Y5AgGa2 (space group I4/mcm) was studied in r²SCAN, where its interband ε2 (0.5 eV) equals 82, its interband ε2 (0.75 eV) equals 46, its interband ε2 (1 eV) equals 36, its interband ε2 (1.25 eV) equals 30, its interband ε2 (1.5 eV) equals 27 and its interband ε2 (2 eV) equals 10.
Within r²SCAN, CrCoPt2 (space group I4/mmm) is found to have an interband ε2 (0.5 eV) of 88, an interband ε2 (0.75 eV) of 49, an interband ε2 (1 eV) of 62, an interband ε2 (1.25 eV) of 53, an interband ε2 (1.5 eV) of 39 and an interband ε2 (2 eV) of 27.
Within r²SCAN, ordered W0.25Mo0.75Cr (space group Pmmm) is found to have an interband ε2 (0.5 eV) of 18, an interband ε2 (0.75 eV) of 24, an interband ε2 (1 eV) of 25, an interband ε2 (1.25 eV) of 45, an interband ε2 (1.5 eV) of 44 and an interband ε2 (2 eV) of 34.
Within r²SCAN, V3PN (space group Cmcm) is found to have an interband ε2 (3 eV) of 13 and an interband ε2 (5 eV) of 9.1.